DFT results

| crystal | space group | method | remark | energy of formation [eV per atom] |
|---|---|---|---|---|
| GeSbTe3 | P21/m, No. 11 | SCAN | doubtful: it includes the strain energy of another functional's geometry | -0.04 |